DFT results

Compound; Symmetry; System; Method; Remark; Lowest stable charge state q [e]
ordered Hf0.5Zr0.5O2; Cmmm, No. 65; Ta_{Hf}; DD-RSH-CAM; "the carriers may be the host's own; a charge may not be stable; a further charge may be stable; this method missed its lab check"; -3
4H-SiC; -; Cr_{C}, on the 2a site with 4 Si neighbours at a mean 1.89 Å; r2SCAN with HSE06 band edges; this method missed its lab check; -1
2H-MoSe2; -; H_{i}; DD-RSH-CAM; "a charge may not be stable; not checked against measurements"; -1
ordered Ge0.25Si0.75; P-4m2, No. 115; F_{Ge}, an ordered alloy; HSE06 hybrid DFT; "a charge may not be stable; this method missed its lab check"; -1
molybdenite (MoS2); P63/mmc, No. 194; In_{Mo}; r2SCAN+rVV10 with HSE06 band edges; this method missed its lab check; -2
CaF2; Fm-3m; Li on Ca's site; HSE06 hybrid DFT; "a further charge may be stable; not checked against measurements"; -1
monoclinic HfO2; P21/c; Si on O's site, on the 4e site with 3 Hf + 1 O neighbours at a mean 2.19 Å; r2SCAN with HSE06 band edges; "a charge may not be stable; a further charge may be stable"; -4
beta-Si3N4; P63/m, No. 176; Ir_{Si}; r2SCAN with HSE06 band edges; "the carriers may be the host's own; a charge may not be stable"; -5
alpha-quartz SiO2; -; S_{O}; HSE06 hybrid DFT; "a charge may not be stable; the carriers may be the host's own"; -2
zinc-blende Ge0.5Si0.5; -; Ag_{Si}; DD-RSH-CAM; a charge may not be stable; -2
α-Ga2O3; R-3c; interstitial As; HSE06 hybrid DFT; "a lower state may be missing; this method missed its lab check"; 0.00
2H-WS2; P63/mmc; K on W's site; r2SCAN+rVV10 with HSE06 band edges; "a charge may not be stable; a lower state may be missing"; -3
bixbyite Y2O3; -; Mg_{Y}, on the 24d site with 6 O neighbours at a mean 2.28 Å; HSE06 hybrid DFT; not checked against measurements; -1
monoclinic ZrO2; -; Co_{i}; r2SCAN with HSE06 band edges; a lower state may be missing; -1